formula, system, method, remark, result
ferroelectric Pca2_1 ZrO₂(111) film sandwiched between Ti(0001) electrodes under short-circuit conditions, "6 cation planes thick, hcp Ti strained to fit the film, single domain, polarization counted from cubic fluorite", RPBE on r²SCAN+rVV10 geometries, the same calculation in r2SCAN+rVV10 missed its lab check; the electrode is strained by up to 7.4%; an electrode reconstructed; an interface reacted; includes any change in the interface's bonding, ferroelectric modulation of the electron barrier height (polarisation away from minus towards the electrode) -0.08 eV
"Si(111) capped by a monolayer of H, one on each topmost Si", "etch step (*Si)SiH3 + HF(g) → *SiH + SiH3F(g) (HF breaking the last Si-Si back bond), 1.15 nm² slab cell", r²SCAN+rVV10, -, "silicon-fluorine distance in the transition-state geometry, for the bond that forms 1.95 angstrom; silicon-hydrogen distance in the transition-state geometry, for the bond that forms 1.79 angstrom; interatomic F-H distance in the activated complex (bond cleaved by the reaction) 1.22 angstrom; Si···Si separation in the transition state, a bond that is broken 2.59 angstrom; ω_imag at the TS, lower bound on its absolute value 1023 cm-1"
a free-standing (001) film of 6 cation layers cut from non-polar orthorhombic (Pbcn) HfO2, "indexed on a 4.9 × 5.7 × 5.2 Å cell, with 2 H2O taken up on each face per 28 Å² cell", r²SCAN+rVV10, the same calculation in HSE06 missed its lab check; sensitive to the arrangement of H; the k-mesh can miss a band edge, ionization energy (IE) from the bulk VBM to the mean vacuum level of the two faces 7.11 eV
titanium–niobium neutral-atom pair in isolation, lowest-energy electronic solution found, scalar-relativistic r²SCAN, -, HOMO level at 0.25 Å separation -5.28 eV; HOMO level at 0.3 Å separation -5.67 eV; HOMO level at 0.35 Å separation -5.28 eV; HOMO level at 0.4 Å separation -4.77 eV; HOMO level at 0.45 Å separation -5.17 eV; HOMO level at 0.5 Å separation -4.04 eV
w-CuBr with a 180° domain wall on (11-20), "armchair-type inversion domain boundary, (0001) biaxial strain +3%", r²SCAN+rVV10, not checked against measurements, areal energy density of the domain wall 17.4 mJ/m²; Peierls barrier of the domain wall per unit area 46.2 mJ/m²; critical field for barrierless motion of the entire domain wall at 0 K 20 MV/cm; polarization difference across the domain wall 53.6 μC cm⁻²
monoclinic HfO₂(001)/amorphous SiO₂ stack, "O vacancy with 2 La in place of 2 Hf beside it (charge 0; 0.9 Å into the monoclinic HfO2 from the interface; nearest its centre are La at 1.9 Å, La at 2.0 Å and O at 2.1 Å) in a stack", PBEsol on HSE06 geometries, atoms' shifts narrowly missed their lab check; one small model of the interface; includes a wider rearrangement of the stack, initial-state O 1s core-level shift (CLS) in binding energy due to the defect for a single atom at 3.0 Å from its centre (lower in value of 2 inequivalent sites there) -0.01 eV; initial-state O 1s BE shift due to the defect for the atom with the higher of 2 distinct values 3.0 Å from its center 0.50 eV; defect-induced initial-state Si 2p core-level shift for one atom 3.0 Å from the defect center -0.37 eV; initial-state O 1s core-level shift (CLS) in binding energy due to the defect for a single atom at 3.3 Å from its centre (lower in value of 2 inequivalent sites there) -0.27 eV; initial-state O 1s BE shift due to the defect for the atom with the higher of 2 distinct values 3.3 Å from its center 0.01 eV; defect-induced initial-state Si 2p core-level shift for one atom 3.4 Å from the defect center 0.21 eV
180° domain wall of (100) orientation in ZrO₂ in its polar orthorhombic Pca2_1 structure, "keeping the tetragonal pattern, polar layers in register, biaxial ε = +2% transverse to the polar axis", HSE06 on r²SCAN+rVV10 geometries, not checked against measurements, "areal energy density of the domain wall 111.1 mJ/m²; coherent domain-wall motion barrier per step, with O kept in its cation tetrahedron 77.8 mJ/m²"
polar orthorhombic (Pca21) ZrO2 with Zn on 6.25% of the cation sites and compensating vacancies on 3.12% of the O sites, "stress-free, one quasi-random Zr30Zn2O62 cell", GGA-PBEsol, not checked against measurements, ε∞ (mean) 5.41